Simulation summary

Formula; Symmetry; Method; Remark; Result
triclinic K2AgS8O26; P-1; DFT-r2SCAN; -; total magnetic moment per atom 0.0 μB/atom
M'-type LuTaO4; -; DFT-r2SCAN; -; electron effective mass 2.20 m_e
triclinic Li(H2SO4)3(HSO4); P1; r²SCAN+rVV10; -; volume 10 Å3/atom
chiolite-type Na5Fe3F14; P4/mnc; r²SCAN+U; -; "fully spin-polarised energy range at the top of the valence band 0.21 eV; opposite-spin conduction band edge above the CBM 0.20 eV"
rhombohedral Sc2NiRu3; R-3m; DFT-r2SCAN; -; E_f -0.4 eV per atom
orthorhombic BaSrGe3; Cmcm; DFT-r2SCAN; -; "G-modulus 20.0 GPa; Young's modulus 51.0 GPa; Poisson ratio 0.28; ρ 5.12 g/cm³; bulk modulus (K) 34.8 GPa; elastic anisotropy (universal index) 1.8"
Ca3SF3; R-3; DFT-r2SCAN; -; calculated smallest direct gap 1.60 eV
cubic Zr2FeRu; Fm-3m; DFT-r2SCAN; -; volume 17 Å3/atom
hexagonal Zr4C2BiSb; P-6m2; DFT-r2SCAN; -; "Vzz(C) 0.14 ×10²¹ V/m²; carbon electric field gradient (EFG) asymmetry parameter 0.00; Vzz(Bi) -54.7 ×10²¹ V/m²; bismuth electric field gradient (EFG) asymmetry parameter 0.00; Bi quadrupolar coupling constant CQ (absolute value) 558 MHz; highest-frequency Bi NQR line 93.0 MHz"
hexagonal PrGa2; P6/mmm; DFT-r2SCAN; -; "average QTAIM atomic volume of Pr 22.6 Å³; average QTAIM atomic volume of Ga 23.1 Å³"
monoclinic PdSiTe3; C2/m; r²SCAN+rVV10; -; "pressure coefficient of the band gap dE_g/dP -182 meV/GPa; calculated ∂Eg/∂(ln V) 3.59 eV; calculated derivative of the smallest direct gap with respect to ln V 3.42 eV; bulk modulus (K) 19.7 GPa"
tetragonal Mg4RuGa5; I4mm; DFT-r2SCAN; -; volume 19 Å3/atom
Ca4As2N; I4/mmm; DFT-r2SCAN; -; "average QTAIM atomic volume of Ca 14.1 Å³; average QTAIM atomic volume of As 44.4 Å³; average QTAIM atomic volume of N 17.6 Å³"
monoclinic Al2VCl8; C2/c; r²SCAN+U+rVV10; -; average spin moment ms per V site including the moments it induces 3 μB
tetragonal Sr2Rh3PtBi4; P-4m2; r²SCAN+rVV10; -; ρ × λ (worst axis) 44.8 ×10⁻¹⁶ Ω m²
Ti4Ni15Cu; P4/mmm; DFT-r2SCAN; -; DOS at EF 0.34 per eV per atom
monoclinic La4N2Te2Se; C2/m; r²SCAN+rVV10 shifted to the HSE06 gap; -; "calculated offset of the absorption onset above the band gap 0.29 eV; photon energy at which the direct absorption coefficient reaches 10 μm⁻¹ 2.96 eV; coefficient of direct absorption for 589 nm light 5.3 per μm; ideal solar cell efficiency η (thickness L = 0.5 μm, direct absorption) 24.1 %"
hexagonal Hf3Zr3RhSb2; P-62m; DFT-r2SCAN; -; "G-modulus 72.5 GPa; Young's modulus 183 GPa; Poisson ratio 0.26; ρ 9.96 g/cm³; bulk modulus (K) 129 GPa; elastic anisotropy (universal index) 0.14"
tetragonal Nb2VIn; P4/mmm; DFT-r2SCAN; -; "CIE L* 80; a* coordinate in CIELAB color space 0.00; CIELAB yellow-blue coordinate b* -2; CIE 1976 a,b chroma 2"
triclinic Pt2Ag2Au5; P-1; DFT-r2SCAN; -; "elastic stiffness constant C44 26.9 GPa; elastic stiffness constant C55 24.4 GPa; elastic stiffness constant C66 43.8 GPa; elastic stiffness constant C14 -0.6 GPa; elastic stiffness constant C15 -11.2 GPa; elastic stiffness constant C16 0.7 GPa"
cubic TiVMoGa; F-43m; DFT-r2SCAN; -; "imaginary part of the interband dielectric function at 0.5 eV 37; imaginary part of the interband dielectric function at 0.75 eV 50; imaginary part of the interband dielectric function at 1 eV 46; imaginary part of the interband dielectric function at 1.25 eV 33; imaginary part of the interband dielectric function at 1.5 eV 34; imaginary part of the interband dielectric function at 2 eV 26"
monoclinic Sc4Ta2Ga3N3; C2/c; DFT-r2SCAN; -; "average Bader charge of Sc 1.59 e; average Bader charge of Ta 1.26 e; average Bader charge of Ga -1.05 e; average Bader charge of N -1.91 e"
tetragonal Sr3BO5; I4/mcm; DFT-r2SCAN; -; "B 2p electron count per atom (filled states) 0.9; occupied B 2p band center relative to the Fermi level -4.45 eV; O 2p electron count per atom (filled states) 5.1; occupied O 2p band center relative to the Fermi level -1.99 eV"
monoclinic CaMn(PO4)2; C2/m; DFT-HSE06; -; calculated band-gap energy 3.1 eV
MgCu2-type NdPt2; -; DFT-r2SCAN; metallic, and in good metals electrons carry most of the heat; "K/G 2.25; longitudinal sound velocity vL 4.19 km/s; transverse speed of sound 2.21 km/s; average elastic wave velocity vm 2.48 km/s; Debye temperature TD 274 K; κ_min 0.66 W/m-K"
triclinic C32H22F10N2O6; P-1; r²SCAN+rVV10; -; E_f -0.5 eV per atom
rhombohedral SrSn2; R-3m; DFT-r2SCAN; -; bulk elastic modulus 38 GPa
tetragonal LaSc2Rh; P4/mmm; DFT-r2SCAN; -; E_f -0.5 eV per atom
Cs2NaVCl6; Fm-3m; r²SCAN+U+rVV10; -; "pressure coefficient of the band gap dE_g/dP -30.7 meV/GPa; calculated ∂Eg/∂(ln V) 0.84 eV; calculated derivative of the smallest direct gap with respect to ln V 0.48 eV; d ln M/d ln V 0.06; bulk modulus (K) 27.3 GPa"
BiF5; I4/m; r²SCAN+rVV10; -; "Bi 6s electron count per atom (filled states) 0.9; occupied Bi 6s band centre relative to the VBM -7.77 eV; Bi 6p electron count per atom (filled states) 0.8; occupied Bi 6p band centre relative to the VBM -3.17 eV; F 2p electron count per atom (filled states) 5.5; occupied F 2p band centre relative to the VBM -1.30 eV"
hexagonal Mg5Au3; P63/mcm; DFT-r2SCAN; -; "average QTAIM atomic volume of Mg 6.8 Å³; average QTAIM atomic volume of Au 39.8 Å³"
tetragonal Sr2Mg3Au4Al; P-4m2; DFT-r2SCAN; -; "Vzz(Sr) 0.24 ×10²¹ V/m²; strontium electric field gradient (EFG) asymmetry parameter 0.40; Sr quadrupolar coupling constant CQ (absolute value) 1.76 MHz; highest-frequency Sr NQR line 0.290 MHz; Vzz(Al) 1.28 ×10²¹ V/m²; aluminum electric field gradient (EFG) asymmetry parameter 0.00"